DFT results

In₃AsS₃ [Cm] was studied in HSEsol, where its net spin moment equals 0.00 μB per atom.